We ran AM05 on VRuCrPt [Pmmm] and found that its density of states N(E) averaged over approximately E_F ± 0.2 eV is 0.981 states/eV per atom and its mean carrier speed at the Fermi energy is 3.986 10⁵ m/s. We ran HSE06 on MgHfNbC [P2/m] and found that its bulk elastic modulus is 103 GPa. We ran r2SCAN+SOC on Sc6Zr3SO2 [C2/m] and found that its density of states N(E) averaged over approximately E_F ± 0.4 eV is 0.863 states/eV per atom. We ran rVV10 on C7H4Br2O [P21/m] ((010) plane strained biaxially by -1.5%) and found that its theoretical band gap is 1.71 eV.